ordered Mg0.125Zn0.875Se (F-43m), P_i defect, an ordered alloy
functional: r2SCAN
r_min(P–Zn), charge state q = +1: 2.23 Å
r_min(P–Se), charge state q = 0: 2.19 Å
r_min(P–Se), charge state q = -1: 2.24 Å